| Crystal | Symmetry | System | Method | Remark | Result |
|---|---|---|---|---|---|
| Fe5Ir6Ga | C2/m | - | PET-OMat-S (machine-learned potential) | not the ground state | K_0 326 GPa |
| Fe8NiGa3 | C2 | far pair | DFT-r2SCAN | - | mean density of states in a window of roughly ±0.4 eV centred on E_F 0.593 states/eV per atom; spin polarization ratio near the Fermi energy -41.72 %; total magnetization of the cell 41.06 μ_B; maximum atom-resolved spin moment 2.736 μ_B |
| (11-20) rhombohedral RbCsO surface | No. 160 | 10.3 Å film | SevenNet-l3i5 (machine-learned potential) | - | surface energy 0.3 J/m^2 |
| rhombohedral CsClF6 | No. 166 | - | DD-RSH-CAM | - | calculated largest gap near E_F 6.822 eV; calculated occupied-unoccupied gap 6.822 eV |
| triclinic W2La2O9 | No. 2 | Cd_La (site 2 of 2), 1 in 4 | WC | - | total magnetization of the cell 1 μ_B; maximum atom-resolved spin moment 0.449 μ_B |
| (110) cubic Co2NbMg surface | No. 225 | 8.4 Å film | DFT-r2SCAN | - | surface energy 2.1 J/m^2 |
| orthorhombic SnCaBa | No. 62 | - | DFT-HSE06 | - | calculated E_g 0.6 eV |
| tetragonal Au2Sc3Mg | No. 123 | - | HISS | - | calculated E_g 0.0 eV |
| rhombohedral AlAgAu4Mg2 | No. 166 | neutral V_Mg, 32-atom cell, from the pure elements | DFT-HSE06 | doubtful: it includes the strain energy of another functional's geometry | defect formation energy 1.5 eV |
| Cd5ZnSe6 | P3m1 | neutral Zn-on-Se antisite (site 5 of 6), 36-atom cell | DFT-r2SCAN | - | total magnetization of the cell 1.924 μ_B; maximum atom-resolved spin moment 0.208 μ_B |
| monoclinic Sn2ZrHf2S10 | No. 8 | - | r2SCAN+D3(BJ) | - | formation enthalpy -1.3 eV/atom |
| cubic Zr3ScS | No. 221 | - | DFT-PBEsol | - | ν_VRH 0.275; longitudinal sound speed in the polycrystalline material 6.013 km s⁻¹; aggregate shear-wave velocity V_S 3.350 km s⁻¹; Debye temperature from elastic constants 393.5 K |
| cubic MoLuRa2O6 | No. 225 | - | SOGGA | - | mean density of states in a window of roughly ±0.4 eV centred on E_F 0.359 states/eV per atom |
| monoclinic ZnZr4O2 | No. 11 | neutral V_Zr (3-fold site), 28-atom cell, from the pure elements | DFT-r2SCAN | - | defect formation energy 1.1 eV |
| trigonal ordered In0.25Ga0.75Te0.75S0.25 | No. 156 | neutral Te_i, 32-atom cell | HSE06+D3(BJ) | - | calculated largest gap near E_F 1.086 eV; calculated occupied-unoccupied gap 1.086 eV |
| Pt4PdZn5 | P4/mmm | (110) surface, 6.0 Å film | DFT-HSE06 | - | WF 4.7 eV |